Calculated properties

formula	system	theory	remark	result
wurtzite aluminum nitride	Mg–B defect pair (MgAl–BAl), charge +1, spin 1, about Cs symmetry, nucleus: Al with 4 N at 1.87 to 1.91 Å, 5.88 Å from the atom with the most spin, mean of 2 alike	DD-PBE0 on HSE06 geometries	-	²⁷Al CQ 5.34 MHz; Voronoi atomic spin population ρ -0.004 electrons
corundum (alumina)	Ca–C defect pair (CaAl–CAl), charge -3, spin 1/2, about C1 symmetry, nucleus: Al with 3 O at 1.77 to 1.86 Å and 1 C at 2.04 Å, 2.04 Å from the atom with the most spin	PBEsol on HSE06 geometries	the sign means little, as η is near 1	²⁷Al CQ 5.93 MHz